* bismuth manganese oxide (BiMn$_2$O$_5$) in Pbam: revPBE+D3 (remark: D3 may have made this false; of the electrons alone, at long wavelengths) refractive index (RI) 3.12, refractive index anisotropy (Δn) 0.189
* beta-GaS in P6$_3$/mmc: r²SCAN+D3 (remark: of the electrons alone, at long wavelengths) refractive index (RI) 2.42, refractive index anisotropy (Δn) 0.327 [measured: refractive index 2.715 (at 633 nm)]
* BaSm2ZnO5 in Pnma: HSE06+D3 (remark: of the electrons alone, at long wavelengths) refractive index (RI) 2.02, refractive index anisotropy (Δn) 0.0242
* indium iodide (InI) in Cmcm: PBE0 (remark: of the electrons alone, at long wavelengths) refractive index (RI) 2.72, refractive index anisotropy (Δn) 0.147